Computed values

compound; symmetry; case; method; calculated band gap [eV]
Ru2PtNiAl4; P4mm; (110) surface, 6.4 Å film; HSE06; 0.00